WS2, sheet, +1.5% uniaxial strain in its plane, at right angles to a shortest lattice vector | DFT-PBE | lateral strain ε_lat (in-plane): -0.236 %
NbW2S6, two-dimensional crystal, uniaxial strain of +2.4% parallel to the shortest primitive vector | DFT (LDA) | lateral strain ε_lat (in-plane): -0.565 %
HfZrSn2Se8, two-dimensional crystal, -1.2% in-plane uniaxial strain perpendicular to the shortest lattice vector | DFT-PBEsol | lateral strain ε_lat (in-plane): 0.250 %
NaSbSeTe, sheet, +1.2% uniaxial strain along a shortest lattice vector | DFT-PBEsol | lateral strain ε_lat (in-plane): -0.609 %
Mo2SeS3, sheet, +0.8% uniaxial strain along a shortest lattice vector | DFT-PBEsol | lateral strain ε_lat (in-plane): -0.184 %
Ge2SSe, sheet, +4% uniaxial strain along a shortest lattice vector | DFT-PBEsol | lateral strain ε_lat (in-plane): -2.737 %
ScTeCl, two-dimensional crystal, +3.6% in-plane uniaxial strain perpendicular to the shortest lattice vector | DFT (LDA) | lateral strain ε_lat (in-plane): -1.231 %
Sb2Ge3O9, sheet, +1% uniaxial strain in its plane, at right angles to a shortest lattice vector | DFT-r2SCAN | lateral strain ε_lat (in-plane): 0.191 %